An O atom (bonded to 1 Ga and 3 Zn; 3.20 Å from the defect) at an O vacancy holding one H (charge -1; as H on metal; the missing O was bonded to 3 In and 1 Zn; nearest metals Zn at 1.5 Å, Zn at 1.7 Å, Zn at 1.8 Å, Zn at 2.4 Å and Zn at 3.2 Å) in non-crystalline InGaZnO4 was studied in r²SCAN (remark: such values missed their lab check; a learned potential made the glass; metals trap two of the electrons, and in HSE06 such forms are almost never as stable as charge +1; includes a lasting rearrangement of the glass), where its ¹⁷O quadrupole coupling C_Q (eQV_zz/h) equals 1.59 MHz and its EFG asymmetry parameter η equals 0.51.